Computed values

crystal  case  method  remark  result
α-GaN  indium atom occupying a gallium lattice site, defect charge of 0  DFT-r2SCAN  such values missed their lab check  average change in nitrogen 1s binding energy from its perfect-crystal value for 4 atoms 2.1 Å from the defect center (initial-state approximation) -0.12 eV; N 1s binding energy shift relative to defect-free bulk in the initial-state approximation (single atom 3.2 Å from the defect centre) 0.11 eV; average change in nitrogen 1s binding energy from its perfect-crystal value for 3 atoms 3.7 Å from the defect center (initial-state approximation) 0.05 eV
beta-Si<sub>3</sub>N<sub>4</sub>  carbon atom occupying a nitrogen lattice site adjacent to a germanium atom occupying a silicon lattice site, defect charge -1, N site with CN = 3, host d(N–Si) = 1.73–1.74 Å  DFT-r2SCAN  such values missed their lab check  initial-state N 1s BE shift vs. pristine bulk (one atom at 2.3 Å from the defect center, lower-valued of 2 distinct environments there) -0.69 eV; N 1s BE shift vs. defect-free bulk in the initial-state approximation (single atom 2.3 Å from the defect centre, higher-valued of 2 environments at this distance) -0.63 eV; N 1s binding energy shift relative to defect-free bulk in the initial-state approximation (single atom 2.4 Å from the defect centre) -0.58 eV; average change in nitrogen 1s binding energy from its perfect-crystal value for 3 atoms 3.0 Å from the defect center (initial-state approximation) -0.64 eV; N 1s binding energy shift relative to defect-free bulk in the initial-state approximation (single atom 3.3 Å from the defect centre) -0.72 eV; N 1s binding energy shift relative to defect-free bulk in the initial-state approximation (single atom 3.6 Å from the defect centre) -0.69 eV
2H-AlN  nitrogen-site vacancy, defect charge of -1  DFT-r2SCAN  such values missed their lab check; the ground state's spin is unsure  N 1s binding energy shift relative to defect-free bulk in the initial-state approximation (single atom 3.3 Å from the defect centre) -0.81 eV